Calculated properties

Formula; Space group; Case; Method; Result
NaLaFeWO6; P21; Ca substituting for La, 1 in 4; HSE06; "density of states within about 0.4 eV of the Fermi level 0.004 states/eV per atom; net spin moment of the cell 17 μB; largest spin moment on one atom 4.151 μB"
ordered Sr0.5Ca0.5N2; C2, no. 5; -; HSE06; density of states within about 0.4 eV of the Fermi level 0.349 states/eV per atom
CrCuInS4; Imma, no. 74; substitutional iron on the copper site (Fe_Cu), sublattice concentration 1/4; PBEsol; "density of states within about 0.4 eV of the Fermi level 0.512 states/eV per atom; spin polarisation near the Fermi level 42.88 %; net spin moment of the cell 14.68 μB; largest spin moment on one atom 3.154 μB"
AlAsB3N3; Pm, no. 6; substitutional carbon on the nitrogen site (C_N) (site 3 of 3), sublattice concentration 1/12; r²SCAN; density of states within about 0.4 eV of the Fermi level 0.092 states/eV per atom